compound; space group; measured; method; result
Ce1 Cs3 Er2 S6; C2/m, No. 12; -; r²SCAN+rVV10 shifted to the HSE06 gap; "refractive index at 589 nm normal to the ab plane 2.03; refractive index at 589 nm in a direction 32° from the a axis 2.09; refractive index at 589 nm for light polarized at 32° to b 2.09"
Br6 Cs1 Sb1; C2/m, No. 12; -; r²SCAN+rVV10 shifted to the HSE06 gap; "n (λ = 589 nm, E nearly ⊥ ab) 2.27; refractive index for 589 nm light polarised parallel to the b-axis 2.34; refractive index at 589 nm in a direction 8° from the a axis 2.43"
Y2GeO5; C2/c; Y2GeO5 (phase not stated): refractive index = 1.848; r²SCAN shifted to the HSE06 gap; "refractive index for 589 nm light polarised parallel to the b-axis 1.82; refractive index at 589 nm normal to the ab plane 1.84; refractive index n_a at 589 nm 1.85"
CsCu5Se3; Pmma; -; r²SCAN shifted to the HSE06 gap; "refractive index n_a at 589 nm 3.81; refractive index for 589 nm light polarised parallel to the b-axis 3.21; n_c(589 nm) 2.78"